Calculated properties

HSE06 run on Si4CGe3 in I-42m finished: theoretical largest energy gap near the Fermi level = 0.805 eV, theoretical energy gap between occupied and unoccupied states = 0.805 eV
PBEsol run on Ta4Rh5In in P4/mmm, (101) facet, 8.5 Å thick film finished: WF = 4.2 eV
r2SCAN run on Pb4F7I in Cmcm, neutral Va_Pb (4-fold site), 24 atoms per supercell, pure elements as reference finished: ΔEf = 5.7 eV
HSE06 run on Mg3Y3IrPt2 in P31m, neutral Pt-on-Mg antisite, 27-atom cell, from the pure elements (remark: doubtful: it includes the strain energy of another functional's geometry) finished: ΔEf = -0.7 eV
N12 run on YAgS2 in P2/m, (100) facet, 6.5 Å thick film finished: theoretical minimum direct band gap = 2.119 eV
r2SCAN run on Y5Rh2Pd in Fmmm, neutral N interstitial, 32-atom cell finished: average DOS within approximately ±0.4 eV of the Fermi level = 0.721 states/eV per atom
PET-MAD-S 1.6 (machine-learned potential) run on Au4Pd3 in Immm finished: formation enthalpy = -0.1 eV/atom
r2SCAN run on zinc-blende ZnPo, (110) facet, 11.1 Å thick film finished: electron affinity (EA) = 3.8 eV